Computed values

optB88-vdW//rev-vdW-DF2 gives the loss of one H atom from adsorbed CH3CO to the Ru(10-15) surface, leaving CH2CO* and H* (remark: not checked against measurements) a ΔE of reaction with adsorbates at infinite separation of -0.20 eV.
DFT-HSE06 predicts that an O vacancy with 2 of its neighboring O swapped for 2 N, near the a-HfO2/a-In2O3 interface (depth in a-HfO2 = 5.4 Å, relative to interface 1) (remark: one site in one model; one charge is only metastable; a nearby site is lower; a lower state of another sort isn't counted; includes a wider rearrangement of the stack; this method missed its lab check) has a trap energy ET − EV for the +3/+2 transition, with respect to the a-In2O3 valence band of 2.60 eV, a trap energy ET − EV for the +2/+1 transition, with respect to the a-In2O3 valence band of 4.18 eV and a trap energy ET − EV for the +2/0 transition, with respect to the a-In2O3 valence band of 2.81 eV.
DFT-HSE06 predicts that interstitial Ti in beta-Si3N4 (P63/m) (charge 0, spin 1, about Ci symmetry, nucleus: Si with 4 N at 1.73 to 1.74 Å, 3.47 Å from the atom with the most spin, mean of 2 alike, the higher in isotropic coupling's size of 2 such) (remark: this charge is never the stable one; the isotropic part lacks core polarization) has an isotropic hyperfine constant a(²⁹Si) of -12.3 MHz and an anisotropic HF interaction constant b for ²⁹Si (defined by A∥ = a + 2b) of -0.45 MHz.
r2SCAN-D4//ωB97X-D3(BJ) predicts that the gas-phase dissociative ionization e⁻ + SiMe(NEt2) → Si(NEt2)⁺ + CH3 + 2 e⁻ (remark: not checked against measurements) has a thermodynamic energy threshold E_thr at 0 K of 9.00 eV.
r2SCAN + T-matrix and Boltzmann transport gives Au at the Al position (Au_Al) in alpha-aluminum oxide (R-3c) (BTE-RTA, T = 300 K, q = +2, n_def = 1e20 cm⁻³, carrier-phonon scattering not included) (remark: this method missed its lab check on dopants that give free carriers; the defect's scattering is probably a little low; may not be converged in the phonon mesh) a frequency up to which the spectral thermal conductivity integrates to 50% of κ_lat of 4.8 THz and a MFP at the 50% point of the phonon thermal conductivity accumulation function of 28 nm.
DD-RSH-CAM predicts that Mg at the Li position (Mg_Li) in ferroelectric lithium niobate (R3c) (remark: this method missed its lab check on levels) has a zero-phonon energy for hole capture at a centre of charge 0 of 5.33 eV, a reorganization energy for hole capture by the q = 0 defect of 0.88 eV, a ⟨ħω⟩ (h⁺ capture, initial q = 0) of 92 meV, a lower bound on the electron–phonon coupling strength (Huang–Rhys S) for hole capture at defect charge 0 of 9.6, a classical activation barrier to radiationless hole capture at a centre of charge 0 of 5.66 eV and a PL band maximum ħω_max for radiative capture of a VBM hole in charge state 0 of 4.46 eV.
harmonic transition-state theory on rev-vdW-DF2 gives the reaction of adsorbed MoO2Br2 with adsorbed AlH2 to form adsorbed AlH2Br and MoO2Br on Mo(110) (remark: this method missed its lab check on barriers; only an estimate, as no saddle converged) a log10 of the forward rate constant in s⁻¹ at 200 °C, per site at unit coverages of 4.1, a log10 of the forward rate constant in s⁻¹ at 300 °C, per site at unit coverages of 5.6, a log10 of the forward rate constant in s⁻¹ at 400 °C, per site at unit coverages of 6.6 and a log10(k_rev/s⁻¹) at 300 °C, per site at unit coverages of 7.7.
rev-vdW-DF2 gives the reaction Co(CH3CH(CH3)NC(CH2)NCH(CH3)CH3)(iPr-amd)* → Co(iPr-amd)* + CH3CH(CH3)NC(CH2)NCH(CH3)CH3* on Si-terminated CoSi2(111) (iPr-amd: N,N'-diisopropylacetamidinate) (remark: this method puts whole depositions too far uphill) a ΔE of reaction with adsorbates at infinite separation of -1.75 eV.
CCSD(T)//ωB97X-D3(BJ) predicts that the gas-phase dissociative ionization e⁻ + MoCpCl → MoCp⁺ + Cl + 2 e⁻ (remark: not checked against measurements) has a thermodynamic energy threshold E_thr at 0 K of 11.17 eV.
B3LYP-D4/C-PCM with no outer waters predicts that aqueous [Sc(C4H4O6)(H2O)4]⁺ (pentagonal bipyramidal, singlet, ligand bound by 1 alcohol OH and 2 carboxyl O, protonated at alcohol O and coordinated alcohol O; ligand, in any protonation state: L-tartrate) has a max. harmonic vib. freq. of 3834 cm⁻¹.
optB88-vdW//r2SCAN+rVV10 gives the reaction OH* + APTES → C9H22NO3Si* + H2O (APTES = (3-aminopropyl)triethoxysilane) on methylated amorphous SiO2 with 2.8 Si-CH3/nm² and 1.4 OH/nm² (model of SiOCH) (cell footprint 1.45 nm²) (remark: r2SCAN+rVV10 missed its lab check on barriers; one patch of a glass that a learned potential made; the slab may have a lower form) an activation energy from the adsorbed state of 1.68 eV and an apparent activation energy relative to the separated reactants of 0.02 eV.
r2SCAN+rVV10 gives a coherently strained 2 ML Mo overlayer on Ta(110) (remark: the added element's arrangement is assumed) a WF of 4.5 eV.